Computed values

MACE-MPA-0 (machine-learned potential) run on Zn2LiNaK2O4 (Cm) (remark: without LO-TO splitting) finished: highest zone-center phonon frequency = 559 cm⁻¹
SevenNet-0 (machine-learned potential) run on LaZnSn2 (P4/nmm) (remark: without LO-TO splitting) finished: highest zone-center phonon frequency = 150 cm⁻¹